ordered In₀.₇₅Ga₀.₂₅Se₀.₅S₀.₅ (Cm), neutral In vacancy (next to 1 Ga, 1 S and 2 Se), 24 atoms per supercell; r2SCAN+D3(BJ)-ATM; net spin magnetization integrated over the cell 1 Bohr magnetons; largest on-site spin moment 0.169 Bohr magnetons
Al₇NAs₆ (R3), substitutional Mg impurity at the Al site (site 1 of 3), site fraction 1/21; r2SCAN (remark: doubtful); net spin magnetization integrated over the cell 0.950 Bohr magnetons